Simulation summary

Ca2RhPt2 in Immm by r2SCAN meta-GGA → spectral reflectance R(λ) at 450 nm 52 %, spectral reflectance R(λ) at 550 nm 50 %, spectral reflectance R(λ) at 633 nm 51 %, spectral reflectance R(λ) at 650 nm 52 %